Calculated properties

crystal  system  method  remark  result
α-cristobalite SiO2(101) surface with 4.9 single silanols/nm²  etch step (*O)3SiH + HCl(g) → (*O)3SiCl + H2(g) (HCl replacing H), 1.63 nm² cell  rev-vdW-DF2//r2SCAN+rVV10  not checked against measurements  pre-reaction adsorption energy (negative = favorable) -0.47 eV; ΔE_rxn with reactants and products at infinite separation -0.87 eV; ΔE_rxn from isolated reactants to adsorbed products (before desorption) -0.94 eV; desorption energy of the gas-phase product 0.07 eV
Si(100)-(2×1) passivated with one F per dimer atom (two per dimer)  etch step (*Si)2(*SiF)Si• + ClF3(g) → (*Si)2(*SiF)SiF + ClF2(g) (the dangling bond taking F from ClF3), 1.18 nm² cell  HSE06-D3(BJ)//r2SCAN+rVV10  not checked against measurements  pre-reaction adsorption energy, negative for a bound state -0.37 eV
clean Ge(001)-2×1, with its top layer of Si  reaction Si2H6(g) → SiH3* + SiH3* (dissociative adsorption; the two halves go to the two atoms of one dimer) at whichever two nearby dimer atoms give the lowest path (bare Si and bare Si), 2.56 nm² cell  rev-vdW-DF2//r2SCAN+rVV10  not checked against measurements  adsorption energy prior to reaction, negative for binding -0.54 eV; energy of reaction, from isolated reactants to product -2.30 eV